orthorhombic Hf₃N₄ [Pnma] was studied in DFT (r2SCAN), where its enthalpy of formation equals -1.87 eV atom⁻¹.
Within DFT (r2SCAN), trigonal Pt₅Se₆Te₄ [P-3m1] (remark: doubtful: it includes the strain energy of another functional's geometry) is found to have an enthalpy of formation of -0.40 eV atom⁻¹.
monoclinic Pt₂PdSbTe [P2₁/m] was studied in PET-OMat-S (machine-learned potential), where its enthalpy of formation equals -0.28 eV atom⁻¹.
NbReSTe3 [P3m1] was studied in optB88-vdW (remark: doubtful: it includes the strain energy of another functional's geometry), where its enthalpy of formation equals -0.18 eV atom⁻¹.
Within mBEEF, trigonal Ni₁₂Hf₂Si₇ [P-3] (remark: doubtful: it includes the strain energy of another functional's geometry) is found to have an enthalpy of formation of -0.61 eV atom⁻¹.
trigonal CoRh₅ [P-3m1] was studied in DFT (PBEsol), where its enthalpy of formation equals 0.03 eV atom⁻¹.
Within DFT (r2SCAN), AgNi3Al4 [P4/mmm] is found to have an enthalpy of formation of -0.48 eV atom⁻¹.
tetragonal InMg₂O₄ [I4/mmm] was studied in MACE-MPA-0 (machine-learned potential), where its enthalpy of formation equals -1.56 eV atom⁻¹.
Within LAK, tetragonal AuFeTi₄ [P4/mmm] (remark: doubtful: it includes the strain energy of another functional's geometry) is found to have an enthalpy of formation of -0.12 eV atom⁻¹.
rhombohedral InAg₂AuSc₄ [R-3m] was studied in BEEF-vdW, where its enthalpy of formation equals -0.42 eV atom⁻¹.
Mg2HgO3 [P2/m] was studied in DFT (r2SCAN), where its enthalpy of formation equals -1.92 eV atom⁻¹.
rhombohedral Cd₆BeS₇ [R3m] was studied in DFT (r2SCAN), where its enthalpy of formation equals -0.79 eV atom⁻¹.
TiNbAlC [P-3m1] was studied in DFT (PBEsol), where its enthalpy of formation equals -0.68 eV atom⁻¹.
monoclinic Al₅NiRu₄ [C2/m] was studied in N12, where its enthalpy of formation equals -0.71 eV atom⁻¹.
Within MS2, orthorhombic CuInBaS₃ [Cmcm] (remark: doubtful: it includes the strain energy of another functional's geometry) is found to have an enthalpy of formation of -1.08 eV atom⁻¹.
Within DFT (r2SCAN), tetragonal LuY₄Sb₅ [I4/m] is found to have an enthalpy of formation of -1.37 eV atom⁻¹.
Within DFT (PBEsol), monoclinic Au₂Rb₅KBr₄ [C2/m] is found to have an enthalpy of formation of -1.25 eV atom⁻¹.
Within hybrid DFT (HSE06), orthorhombic GaIr₄Mn₃ [Pmmm] (remark: doubtful: it includes the strain energy of another functional's geometry) is found to have an enthalpy of formation of -0.23 eV atom⁻¹.
orthorhombic Co₂TaSc₂ [Cmmm] was studied in AM05 (remark: doubtful: it includes the strain energy of another functional's geometry), where its enthalpy of formation equals -0.15 eV atom⁻¹.
Within SCAN+rVV10, Y4BiSb3 [Cmmm] (remark: doubtful: it includes the strain energy of another functional's geometry) is found to have an enthalpy of formation of -1.25 eV atom⁻¹.
Cd3ZnSeTe3 [P3m1] was studied in DFT (r2SCAN), where its enthalpy of formation equals -0.59 eV atom⁻¹.
Within SevenNet-0 (machine-learned potential), hexagonal Ni₇Pt [P-6m2] is found to have an enthalpy of formation of -0.02 eV atom⁻¹.
tetragonal Cu₄W [I4/m] was studied in rev-vdW-DF2 (remark: doubtful: it includes the strain energy of another functional's geometry), where its enthalpy of formation equals 0.39 eV atom⁻¹.
Within DFT (r2SCAN), monoclinic Ga₄Y₅ [C2/m] is found to have an enthalpy of formation of -0.69 eV atom⁻¹.
tetragonal V₂Pb₃O₇ [I4/mmm] was studied in DFT (PBEsol) (remark: doubtful), where its enthalpy of formation equals -1.82 eV atom⁻¹.
Within r2SCAN+D3(BJ), monoclinic Hf₂S₂SeTe [Cm] is found to have an enthalpy of formation of -1.58 eV atom⁻¹.
Within PET-OMat-S (machine-learned potential), triclinic Ga₂MgAg₂Y₂ [P1] (P1 ordering) is found to have an enthalpy of formation of -0.37 eV atom⁻¹.
Within DFT (r2SCAN), hexagonal CoRuNb [P6₃/mmc] is found to have an enthalpy of formation of -0.18 eV atom⁻¹.
Within DFT (PBEsol), monoclinic AgCuSe₃ [C2] is found to have an enthalpy of formation of 0.02 eV atom⁻¹.
Within MACE-MPA-0+D3(BJ) (machine-learned potential), CO2 [Pnma] (remark: doubtful: it relaxed to a cell whose proportions differ from the given one's by over 8%) is found to have an enthalpy of formation of -1.51 eV atom⁻¹.
Within WC, CsMg3CdAs3 [Pmm2] (remark: doubtful: it includes the strain energy of another functional's geometry) is found to have an enthalpy of formation of -0.57 eV atom⁻¹.
Within r2SCAN+SOC, hexagonal AuSi [P6₃/mmc] is found to have an enthalpy of formation of 0.18 eV atom⁻¹.